MnI2, sheet, +1% uniaxial strain along a shortest lattice vector | PBEsol | net magnetic moment μ: 0.00 μ_B/atom
chromium manganese vanadium oxide CrMnV$_{2}$O$_{8}$ (#12), -0.5% biaxial strain in the (001) plane | PBE | net magnetic moment μ: 0.58 μ_B/atom